DFT results

[DD-r2SCAN] monoclinic HfO2, Lu–Lu defect pair (Lu_Hf–Lu_Hf), net spin 1 μB at charge -1 and 0 μB at charge -2, in a metastable form at charge -1 (remark: one charge is never the lowest (negative U); the pair isn't bound at some charges; from an extrapolated curve; such values missed their lab check): lattice relaxation energy in charge state -1, starting from the relaxed structure of charge state -2 = 1.19 eV, S (q = -1, from the q = -2 geometry) = 40
[HISS] 4H-SiC (P63mc), S on C's site next to interstitial N, on the hexagonal site of C, net spin 1 μB at charge 0 and 0 μB at charge -1, in a metastable form at charge -1 (remark: one charge is never the lowest (negative U); such values missed their lab check): lattice relaxation energy in charge state 0, starting from the relaxed structure of charge state -1 = 0.54 eV, S (q = 0, from the q = -1 geometry) = 8.9, effective phonon energy ħΩ in charge state 0, along the 0/-1 configuration coordinate = 55 meV, lattice relaxation energy in charge state -1, starting from the relaxed structure of charge state 0 = 0.29 eV, S (q = -1, from the q = 0 geometry) = 4.7, effective phonon energy ħΩ in charge state -1, along the 0/-1 configuration coordinate = 52 meV
[HSE06 hybrid DFT] corundum (Al2O3), N–vacancy defect pair (N_O–Va_O), net spin 0 μB at charge +3 and 1 μB at charge +2, in a metastable form at charge +3 (remark: a lower electronic state was found; such values missed their lab check): lattice relaxation energy in charge state +3, starting from the relaxed structure of charge state +2 = 2.11 eV, lattice relaxation energy in charge state +2, starting from the relaxed structure of charge state +3 = 4.47 eV